r²SCAN gives the (100) surface plane of Si₂CGe (Pmn2₁, No. 31) (10.0 Å film) a conduction band minimum below the vacuum level of 4.52 eV.

PBE0@PBE gives an ultrathin sheet of InS (P6₃/mmc, No. 194) (1 layer) a conduction band minimum below the vacuum level of 3.88 eV.

r2SCAN+D3(BJ) gives a sheet of α-SnO (P4/nmm) (2 layers) a conduction band minimum below the vacuum level of 3.46 eV. When SnO (P4/nmm) is measured, the electron affinity is 3.8 eV (printed film about 4 nm thick, UPS).

PBE+D3 gives a sheet of Sb4Se3Te3 (Pm) (2 layers) (remark: doubtful) a conduction band minimum below the vacuum level of 4.81 eV.

MS2 gives a sheet of Janus PtSSe (P3m1) (3 layers) (remark: doubtful) a conduction band minimum below the vacuum level of 5.69 eV.

GGA-PBEsol gives the (010) surface plane of Al₆As₃SbP₂ (Cm, No. 8) (12.1 Å film) a conduction band minimum below the vacuum level of 4.48 eV.

GGA-PBE gives the (100) surface plane of MgHfTiO₅ (C2/m, No. 12) (10.0 Å film) a conduction band minimum below the vacuum level of 4.79 eV.

GGA-PBE predicts that the (010) surface plane of AlTaO₄ (Pbcn, No. 60) (5.7 Å film) has a conduction band minimum below the vacuum level of 3.03 eV.

GGA-PBE gives the (101̄0) surface plane of PbSn₂SSe₂ (P3̄m1, No. 164) (3.6 Å film) a conduction band minimum below the vacuum level of 4.11 eV.

HSE gives the (100) surface of BiSbSe3 (Pnma) (17.4 Å film) a conduction band minimum below the vacuum level of 4.27 eV.

PBE+D3(BJ) predicts that an ultrathin sheet of BiSbS₂I₂ (Pmn2₁, No. 31) (2 layers) has a conduction band minimum below the vacuum level of 4.01 eV.

GGA-PBEsol predicts that the (110) surface plane of chalcopyrite ZnSnAs₂ (4.1 Å film) has a conduction band minimum below the vacuum level of 4.27 eV.

LDA predicts that an ultrathin sheet of ZrSn₂S₆ (C2/m, No. 12) (2 layers) has a conduction band minimum below the vacuum level of 6.00 eV.

GGA-PBEsol predicts that a sheet of Zr3S4Se2 has a conduction band minimum below the vacuum level of 5.28 eV.

GGA-PBE predicts that the (100) surface plane of GaAl₄As₅ (I4̄, No. 82) (4.5 Å film) has a conduction band minimum below the vacuum level of 4.57 eV.

GGA-PBEsol gives the (110) surface of Ta2O5 (Cmmm) (7.4 Å film) a conduction band minimum below the vacuum level of 3.95 eV. Measurements on Ta2O5 (phase not stated) find an electron affinity of 3.2 eV.

HSE06@PBE predicts that the Ta(Mo) defect in a sheet of MoO₃ (25% Ta) (remark: doubtful) has a conduction band minimum below the vacuum level of 7.61 eV.

GGA-PBEsol predicts that the (11-20) surface of InGaSb2 (P3m1) (4.5 Å film) has a conduction band minimum below the vacuum level of 3.78 eV.

r²SCAN predicts that an ultrathin sheet of MoSTe (Cm, No. 8) (1 layer) has a conduction band minimum below the vacuum level of 3.96 eV.

PW91 gives the (010) surface plane of Ge₅Si (Imm2, No. 44) (12.1 Å film, hydrogen-capped) a conduction band minimum below the vacuum level of 3.57 eV.

HSE06@PBE predicts that an ultrathin sheet of SnF₄ (I4/mmm, No. 139) (3 layers) has a conduction band minimum below the vacuum level of 6.82 eV.

LAK predicts that the (112̄0) surface plane of HgZnSSe (P3m1, No. 156) (8.1 Å film) has a conduction band minimum below the vacuum level of 4.25 eV.

r²SCAN gives the (110) surface plane of PbSnO₃ (Cmcm, No. 63) (12.4 Å film) a conduction band minimum below the vacuum level of 3.43 eV.

SCAN predicts that an ultrathin sheet of GeTiO₃ has a conduction band minimum below the vacuum level of 4.04 eV.

optB88-vdW predicts that the (112̄0) surface plane of TlBiSeTe (R3m, No. 160) (8.7 Å film) has a conduction band minimum below the vacuum level of 3.81 eV.

GGA-PBEsol gives the (010) surface plane of MgCd₃S₄ (P2₁/m, No. 11) (3.8 Å film) a conduction band minimum below the vacuum level of 4.25 eV.

GGA-PBEsol predicts that the (001) surface plane of orthorhombic CaF₂ (3.5 Å film) has a conduction band minimum below the vacuum level of 1.60 eV.

AM05 gives the (001) surface plane of diamond cubic Si (Fd3̄m, No. 227) (4.1 Å film, hydrogen-capped) a conduction band minimum below the vacuum level of 3.44 eV.

HSE06@PBE predicts that the (110) surface plane of Rb₂ClI (P4/mmm, No. 123) (5.8 Å film) has a conduction band minimum below the vacuum level of 1.42 eV.

GGA-PBE gives the (110) surface of chalcopyrite CdGeAs2 (I-42d) (16.8 Å film) a conduction band minimum below the vacuum level of 4.39 eV.

LDA predicts that the (112̄0) surface plane of TlAlSSe (R3m, No. 160) (5.5 Å film) has a conduction band minimum below the vacuum level of 3.65 eV.

LDA predicts that the (100) surface plane of α-KHF₂ (I4/mcm, No. 140) (8.2 Å film) has a conduction band minimum below the vacuum level of 1.61 eV.